1. InSbSe3 (space group Cmc2_1, No. 36), -3% uniaxial strain along [100]: rVV10 (remark: without LO-TO splitting) ω_max(Γ) 210 cm^-1
2. AlY2Si2 (space group Immm, No. 71), -0.5% biaxial strain in the (001) plane: SCAN+rVV10 theoretical band gap Eg 0.00 eV